orthorhombic HfZr3N4 [Cmmm, #65] (+1.12% shear deformation between [100] and [001]) was studied in MS2, where its calculated bandgap energy equals 0.00 eV.
Within GW (G0W0 from LDA), tetragonal Cs2ClBr [P4/mmm, #123] is found to have a calculated bandgap energy of 7.00 eV.
AlGa2PAs2 [Imm2] was studied in PBEsol, where its calculated bandgap energy equals 1.28 eV.
Within PBEsol+D3(BJ), trigonal Zn2PCl [P3m1, #156] (under biaxial strain of +3% in the (0001) plane) is found to have a calculated bandgap energy of 0.00 eV.
tetragonal LaYAl2O6 [I-42m, #121] was studied in PBE0@PBE, where its calculated bandgap energy equals 6.17 eV.
CdHgZnTe3 [P3m1] (-3.6% biaxial strain in the (0001) plane) was studied in PBEsol (remark: doubtful: the gap is so narrow that the bands may be crossed or inverted), where its calculated bandgap energy equals 0.02 eV.
Within PBEsol, antiperovskite Sr3SnO [Pm-3m, #221] is found to have a calculated bandgap energy of 0.00 eV.
hexagonal WVSe4 [P-6m2, #187] (-2.25% [1-100] uniaxial strain, lateral dimensions fixed) was studied in LAK, where its calculated bandgap energy equals 0.00 eV.